MnFeIr2Co2Ga2 (space group P-4m2), substitutional Cr impurity at the Fe site (Cr(Fe)), substituted fraction x = 1/4
functional: PBEsol+DMFT
largest long-lived d-shell local moment in the paramagnetic state: 3.502 μB
instantaneous d-shell moment (maximum over sites): 3.679 μB

WV2O5N (space group Cm), middle impurity pair
functional: PBEsol+DMFT
largest long-lived d-shell local moment in the paramagnetic state: 1.926 μB
instantaneous d-shell moment (maximum over sites): 2.199 μB

TiFeSi (space group Pnma)
functional: PBEsol+DMFT
largest long-lived d-shell local moment in the paramagnetic state: 0.107 μB
instantaneous d-shell moment (maximum over sites): 1.680 μB
ratio of the quasiparticle effective mass to the band mass: 1.253

Fe2AlB2 (space group Cmmm), substitutional Ni impurity at the Fe site (Ni(Fe)), substituted fraction x = 1/10
functional: PBEsol+DMFT
largest long-lived d-shell local moment in the paramagnetic state: 0.756 μB
instantaneous d-shell moment (maximum over sites): 1.782 μB

NiO2F (space group C222_1), neutral Ni vacancy defect (v(Ni)), 32 atoms per supercell
functional: PBEsol+DMFT
largest long-lived d-shell local moment in the paramagnetic state: 1.560 μB
instantaneous d-shell moment (maximum over sites): 1.752 μB

CoPtNi5 (space group R3m), (11-20) surface, 3.8 Å film
functional: PBEsol+DMFT
largest long-lived d-shell local moment in the paramagnetic state: 1.619 μB
instantaneous d-shell moment (maximum over sites): 1.888 μB
ratio of the quasiparticle effective mass to the band mass: 3.649

CrCo5(100) slab (space group C2/m), slab thickness = 7.3 Å
functional: PBEsol+DMFT
largest long-lived d-shell local moment in the paramagnetic state: 0.656 μB
instantaneous d-shell moment (maximum over sites): 2.192 μB
ratio of the quasiparticle effective mass to the band mass: 1.954

Nb2AlC MAX phase (space group P6_3/mmc), substitutional Fe impurity at the Al site (Fe(Al)), 12.5% Fe-doped
functional: PBEsol+DMFT
largest long-lived d-shell local moment in the paramagnetic state: 2.455 μB
instantaneous d-shell moment (maximum over sites): 2.712 μB

Rh12CoNi3 (space group P4/mmm), Ir substituting for Rh (site 1 of 5), 8.33% Ir
functional: PBEsol+DMFT
largest long-lived d-shell local moment in the paramagnetic state: 0.839 μB
instantaneous d-shell moment (maximum over sites): 1.690 μB

orthorhombic ZnSiN2 (space group Pna21), Pd substituting for Si, 1 in 8
functional: PBEsol+DMFT
largest long-lived d-shell local moment in the paramagnetic state: 0.629 μB
instantaneous d-shell moment (maximum over sites): 1.206 μB

FeW3B4 (space group Pc)
functional: PBEsol+DMFT
largest long-lived d-shell local moment in the paramagnetic state: 1.063 μB
instantaneous d-shell moment (maximum over sites): 2.019 μB
ratio of the quasiparticle effective mass to the band mass: 1.865

Ca2FePbO6 (space group P21/c), Li substituting for Ca, 1 in 8
functional: PBEsol+DMFT
remark: not the ground state
largest long-lived d-shell local moment in the paramagnetic state: 4.471 μB
instantaneous d-shell moment (maximum over sites): 4.527 μB

Co2Se3 (dicobalt triselenide), slab cut parallel to the (0001) plane, thickness: approx. 10 Å
functional: PBEsol+DMFT
largest long-lived d-shell local moment in the paramagnetic state: 0.733 μB
instantaneous d-shell moment (maximum over sites): 1.573 μB
ratio of the quasiparticle effective mass to the band mass: 1.553

SrLaFeSnO6 (space group Pc)
functional: PBEsol+DMFT
remark: not the ground state
largest long-lived d-shell local moment in the paramagnetic state: 4.697 μB
instantaneous d-shell moment (maximum over sites): 4.726 μB

LiNiH3 (space group Pm-3m), O substituting for H, 1 in 24
functional: PBEsol+DMFT
largest long-lived d-shell local moment in the paramagnetic state: 0.099 μB
instantaneous d-shell moment (maximum over sites): 1.028 μB

NiSO4 (space group Cmcm), neutral O interstitial, 48-atom cell
functional: PBEsol+DMFT
remark: not the ground state
largest long-lived d-shell local moment in the paramagnetic state: 1.886 μB
instantaneous d-shell moment (maximum over sites): 1.916 μB